{"compound": "clean NiSi(010) (Pnma setting, b the shortest axis)", "system": "surface Ni atom (bonded to 5 Si, and to In of the adsorbate; 0.1 Å below the adsorbate-free surface's top heavy atom) beside intact adsorbed InMe3, surface concentration Γ = 0.89 nm⁻²", "method": "r2SCAN ΔSCF on r2SCAN+rVV10 geometries", "remark": "its lab check passed, but had no case like this; the thin slab distorts; the surface is metastable, as it has a lower form; partly dissociated, with a bond stretched by over 18%; its calibration, in a metal, may not carry over; at best metastable, as a reacted form is lower", "binding energy of the Ni 2p3/2 photoemission line (zero at the Fermi level, calibrated using one measured line) [eV]": 853.17}
{"compound": "bare, unpassivated (110) NiAl", "system": "surface Ni atom (bonded to 6 Al and 4 Ni, and to C of the adsorbate; level with the adsorbate-free surface's top heavy atom) beside reacted CO2 (split into O (on Al and Ni) and CO (on Ni)), surface concentration Γ = 1.08 nm⁻²", "method": "RPBE ΔSCF on r2SCAN+rVV10 geometries", "remark": "its lab check passed, but had no case like this; other products may be lower", "binding energy of the Ni 2p3/2 photoemission line (zero at the Fermi level, calibrated using one measured line) [eV]": 853.66, "Ni 2p3/2 binding energy shift relative to the substrate peak [eV]": 0.79}